Calculated properties

Within r²SCAN+rVV10, Ta_6 cluster on the bare buckled-dimer Si(100) surface in its p(2×2) cell (lowest-energy 3D or upright configuration) (remark: an atom lies within the surface) is found to have a shortest Ta-Ta bond length in the cluster of 2.61 Å, a closest contact with a surface Si atom of 2.52 Å, a μ_spin(cluster), Hirshfeld of 0.3 μ_B and an E_adh, frozen free-cluster reference (positive = bound) of 19.80 eV.
a 4-atom Ta cluster on hydroxylated α-Al2O3(0001), with 15.3 bridging OH per nm² (lowest flat-lying form) was studied in r²SCAN+rVV10 (remark: the flat form isn't level), where its shortest Ta-Ta bond length in the cluster equals 2.39 Å, its closest contact with a surface O atom equals 2.17 Å, its Q_Bader of the cluster equals 0.39 e, its μ_spin(cluster), Hirshfeld equals 0.0 μ_B and its E_adh, frozen free-cluster reference (positive = bound) equals 3.29 eV.
Within r²SCAN+rVV10, a 3-atom Ta cluster on bare TiC(100) (lowest heaped or upright form) is found to have a shortest Ta-Ta bond length in the cluster of 2.59 Å, a closest contact with a surface C atom of 2.16 Å, a Q_Bader of the cluster of 1.54 e, a μ_spin(cluster), Hirshfeld of 2.6 μ_B and an E_adh, frozen free-cluster reference (positive = bound) of 7.39 eV.
Within DFT-PBEsol, tantalum cluster (n = 6) on a bare TaN(100) substrate in the distorted cubic phase (lowest-energy 3D or upright configuration) (remark: a soft, vacancy-free slab, unlike the real crystal) is found to have a shortest Ta-Ta bond length in the cluster of 2.53 Å, a closest contact with a surface N atom of 2.05 Å, a Q_Bader of the cluster of 1.26 e, a μ_spin(cluster), Hirshfeld of 0.0 μ_B and an E_adh, frozen free-cluster reference (positive = bound) of 15.99 eV.